Computed values

Calculations on rhombohedral InAu₄P₁₀ in R3m with r²SCAN yield an Au-5d N(EF) per eV per Au atom of 0.31, an In-5s N(EF) per eV per In atom of 0.086, an In-5p N(EF) per eV per In atom of 0.15 and a P-3p N(EF) per eV per P atom of 0.27. With r²SCAN, we obtain for orthorhombic AlCuRuSc in Pmmm a Ru NQCC (absolute value) of 152 MHz, a highest NQR transition frequency for Ru of 45.7 MHz, an EFG Vzz (Cu) of 2.48 ×10²¹ V/m², an electric field gradient asymmetry η at the copper nucleus of 0.10, a Cu NQCC (absolute value) of 13.2 MHz and a highest NQR transition frequency for Cu of 6.61 MHz. With r²SCAN, we obtain for pyrite-type PbO₂ an occupation n_6s per Pb atom of 1.0, an occupied Pb 6s band centre relative to EF of -6.84 eV, an occupation n_6p per Pb atom of 0.9, an occupied Pb 6p band centre relative to EF of -3.16 eV, an occupation n_2p per O atom of 4.9 and an occupied O 2p band centre relative to EF of -1.83 eV. With r²SCAN, we obtain for MgZr3Fe8 in R3m a formation enthalpy of -0.13 eV per atom. Calculations on hexagonal Pt₆MnCr in P-6m2 with r²SCAN yield an electronic density of states N(EF) with SO coupling of 1.08 per eV per atom and a cohesive energy per atom with spin-orbit coupling (SOC) of 5.04 eV per atom. Calculations on lawsonite (CaAl₂Si₂O₇(OH)₂·H₂O) in Cmcm with r²SCAN yield an avg. Bader charge (Ca) of 1.67 e, an avg. Bader charge (Al) of 2.60 e, an avg. Bader charge (H) of 0.63 e, an avg. Bader charge (Si) of 3.32 e and an avg. Bader charge (O) of -1.60 e. With r²SCAN, we obtain for tetragonal Pd₉Zr₂Sb in P4/mmm a formation enthalpy of -0.69 eV per atom. With r²SCAN, we obtain for Cu5Au2Al2 in C2/m an unscreened Drude plasma energy of 6.34 eV, a smallest principal Drude plasma energy ħω_p of 5.36 eV, a ħω of the lowest plasmon of 14.34 eV, a plasmonic quality factor −ε1/ε2 at 633 nm of 1.0, a solar energy absorption of an opaque layer of 26 % and a T_lum (film thickness 10 nm) of 34 %. Calculations on tetragonal Pa₄ErO₁₀ in I4/m with HSE (remark: 4f moments left out) yield a largest magnitude of the magnetisation integrated over one Pa-centred atomic sphere of 0.72 Bohr magnetons. With r2SCAN+rVV10 shifted to the HSE06 gap, we obtain for trigonal InErSrBr₆ in P-31c a n(E ⊥ c) at 589 nm of 1.96 and a refractive index nc at 589 nm of 1.94. Calculations on monoclinic ScCeRb₂Se₄ in P2/m with r2SCAN+rVV10 yield a saturation magnetic polarisation Js of 0.048 T. Calculations on K2SnS2 in P21/c with r2SCAN+rVV10 yield an average volume per atom of 30.6 Å^3/atom. With r²SCAN, we obtain for HfCuAu in P4/mmm a volume-normalised absorption cross-section of a small spherical particle in water over 400–700 nm of 13 μm²/μm³ and a volume-normalised absorption cross-section of a small spherical particle in water over 700–1350 nm of 5.2 μm²/μm³. Calculations on triclinic BiEuBa₂O₆ in P-1 with r²SCAN yield an occupation n_6s per Bi atom of 1.0, a Bi 6s-band center vs. VBM (occupied states) of -8.74 eV, an occupation n_6p per Bi atom of 1.1, a Bi 6p-band center vs. VBM (occupied states) of -4.14 eV, an occupation n_2p per O atom of 5.1 and an O 2p-band center vs. VBM (occupied states) of -2.03 eV. With r²SCAN, we obtain for monoclinic ScY₄S₇ in Cm a volume-normalised absorption cross-section of a small spherical particle in water over 400–700 nm of 2.0 μm²/μm³ and a volume-normalised absorption cross-section of a small spherical particle in water over 700–1350 nm of 9.3 μm²/μm³. Calculations on orthorhombic AlGa₂Ir in Cmcm with r²SCAN (remark: metallic, and in good metals electrons carry most of the heat) yield a B/G ratio of 4.53, a longitudinal sound velocity vL of 4.24 km s⁻¹, a transverse acoustic velocity of 1.75 km s⁻¹, a mean acoustic wave velocity of 1.98 km s⁻¹, a ΘD of 235 K and a minimum lattice thermal conductivity of 0.68 W/m-K. Calculations on tetragonal GaCoV₂ in P4/mmm with r²SCAN yield an EFG Vzz (V) of -2.72 ×10²¹ V/m², an electric field gradient asymmetry η at the vanadium nucleus of 0.45, a V NQCC (absolute value) of 3.42 MHz, a highest NQR transition frequency for V of 0.718 MHz, an EFG Vzz (Co) of -4.33 ×10²¹ V/m² and an electric field gradient asymmetry η at the cobalt nucleus of 0.00. Calculations on rhombohedral In₃Tl₂RbF₁₂ in R-3m with r²SCAN yield a hole effective mass mh* in the (001) plane of 19 m_e and a hole eff. mass (c direction) of 46 m_e. Calculations on rhombohedral Cu₂Pt₇La₃ in R-3m with r²SCAN yield an occupation n_5d per La atom of 2.1, an occupied La 5d band centre relative to EF of -3.31 eV, an occupation n_4f per La atom of 0.2, an occupied La 4f band centre relative to EF of -2.51 eV, an occupation n_5d per Pt atom of 9.0 and an occupied Pt 5d band centre relative to EF of -3.46 eV. With r2SCAN+rVV10, we obtain for trigonal RhBr₃ in P-31c an average volume per atom of 25.7 Å^3/atom. With r2SCAN+U, we obtain for MnWO4 in I-4m2 a calculated Eg of 0.00 eV. Calculations on Zr2NiPdAg2In2 in P-4m2 with r²SCAN yield an occupation n_4d per Ag atom of 9.7, an occupied Ag 4d band centre relative to EF of -5.64 eV, an occupation n_5s per In atom of 1.2, an occupied In 5s band centre relative to EF of -6.47 eV, an occupation n_5p per In atom of 2.7 and an occupied In 5p band centre relative to EF of -2.91 eV. Calculations on orthorhombic BiGa₅ in Cmmm with r²SCAN yield a lightness in the CIE L*a*b* color space of 93, an a* value of 4, a yellowness (b*) of 1 and a C* of 4. Calculations on La2NiPd3As4 in P-4m2 with r²SCAN yield a La-5d N(EF) per eV per La atom of 0.31, a La-4f N(EF) per eV per La atom of 0.075, a Ni-3d N(EF) per eV per Ni atom of 0.66, a Pd-4d N(EF) per eV per Pd atom of 0.20, an As-4s N(EF) per eV per As atom of 0.023 and an As-4p N(EF) per eV per As atom of 0.26.